r2SCAN+rVV10 predicts that bis(2,4-dimethylpentadienyl)ruthenium adsorbed on methylated amorphous SiO2 with 2.8 Si-CH3/nm² and 1.4 OH/nm² (model of SiOCH) (1.45 nm² of surface per supercell) (remark: not checked against measurements; one patch of a glass that a learned potential made; the slab may have a lower form) has an adsorption energy for molecular (undissociated) adsorption, negative if favorable of -0.93 eV. optB88-vdW//r2SCAN+rVV10 gives bis(cyclopentadienyl)ruthenium adsorbed on TiN(111), with a full layer of F in the places of the next N (0.93 nm² cell) (remark: not checked against measurements) an adsorption energy for molecular (undissociated) adsorption, negative if favorable of -0.58 eV. HSE06-D3(BJ)//r2SCAN+rVV10 gives bis(ethylcyclopentadienyl)ruthenium adsorbed on a full inhibitor layer of methanesulfonic acid (bound by MeSO3H + NH2* → CH3SO3* + NH3; 3.4 per nm²) on amorphous Si3N4 with 4.3 NH2 and 4.3 NH per nm² (1.16 nm² cell) (remark: not checked against measurements; one patch of a glass that a learned potential made; the slab has a lower form) an adsorption energy for molecular (undissociated) adsorption, negative if favorable of -0.84 eV. RPBE//r2SCAN+rVV10 gives (diethylamino)trimethylsilane adsorbed on clean (110) surface of tungsten (1.13 nm² of surface per supercell) (remark: not checked against measurements) an adsorption energy for molecular (undissociated) adsorption, negative if favorable of 1.02 eV. r2SCAN+rVV10 predicts that bis(ethylcyclopentadienyl)ruthenium adsorbed on a full inhibitor layer of butanal (bound by butanal → C4H7O* + ½ H2; 3.8 per nm²) on clean (0001) surface of ruthenium (1.57 nm² of surface per supercell) (remark: not checked against measurements) has an adsorption energy for molecular (undissociated) adsorption, negative if favorable of -0.82 eV. HSE06-D3(BJ)//r2SCAN+rVV10 gives MoCl5 adsorbed on a full inhibitor layer of methanesulfonic acid (bound by MeSO3H + OH* → CH3SO3* + H2O; 3.6 per nm²) on amorphous Al2O3 film surface with an areal OH density of 7.2/nm² (1.11 nm² of surface per supercell) (remark: not checked against measurements; one patch of a glass that a learned potential made; the slab has a lower form) an adsorption energy for molecular (undissociated) adsorption, negative if favorable of -1.23 eV. HSE06-D3(BJ)//r2SCAN+rVV10 predicts that tetrakis(tert-butoxo)hafnium adsorbed on Mo native oxide, modeled as a-MoO3 with 4.1 OH/nm² (1.46 nm² of surface per supercell) (remark: not checked against measurements; one patch of a glass that a learned potential made) has an adsorption energy for molecular (undissociated) adsorption, negative if favorable of -1.04 eV. r2SCAN+rVV10 predicts that tricarbonyl(trimethylenemethane)ruthenium adsorbed on clean C54-TiSi2(001) (1.57 nm² of surface per supercell) (remark: not checked against measurements; the slab has a lower form) has an adsorption energy for molecular (undissociated) adsorption, negative if favorable of -2.98 eV.